Calculations on NaMgAs in P4/nmm with r2SCAN meta-GGA yield a r2SCAN Boltzmann-transport lattice thermal conductivity κl along the best-conducting direction at 300 K of 2.81 W/mK, a MFP below which phonons contribute 50% of κ_lat at 300 K (r²SCAN, BTE) of 8.2 nm, an isotope-pure κph at T = 300 K, averaged over directions (BTE, r2SCAN) of 2.42 W/mK, a fractional four-phonon contribution to the inverse lifetime of heat-carrying phonons at 300 K from Boltzmann transport theory at the r2SCAN level of 20 %, a lattice thermal conductivity along the a axis at 300 K from the Boltzmann transport equation with r2SCAN of 2.81 W/mK and a b-axis κl at T = 300 K obtained by solving the BTE with the r²SCAN functional of 2.81 W/mK.
With r2SCAN meta-GGA, we obtain for SrAgP in P6₃/mmc, No. 194 a r2SCAN Boltzmann-transport lattice thermal conductivity κl along the best-conducting direction at 300 K of 4.05 W/mK, a MFP below which phonons contribute 50% of κ_lat at 300 K (r²SCAN, BTE) of 14.0 nm and an isotope-pure κph at T = 300 K, averaged over directions (BTE, r2SCAN) of 3.82 W/mK.